- reaction Rh(EtCp)(cod)* → Rh(cyclo[C(CHCH3)CHCHCHCH])(cod)* + H* on Rh(111), cod: 1,5-cyclooctadiene: harmonic transition-state theory on RPBE//rev-vdW-DF2 log10 of the site-normalized backward rate constant in s⁻¹ at unit coverages, 300 °C 2.9, log10 of the fraction of gas-phase collisions with the surface that lead to reaction at 300 °C -13.4
- HfO4Zr (Pc, No. 7), strontium incorporated on the hafnium sublattice, polar o-phase, (001) planes stacked Hf/Zr/Hf/Zr, q = -2: r2SCAN meta-GGA average Bader charge of 2 Hf atoms 3.6 Å from the defect center 2.65 e, QTAIM charge of a single Zr atom 3.7 Å away from the defect centre 2.65 e, QTAIM charge of a single Hf atom 3.8 Å away from the defect centre 2.62 e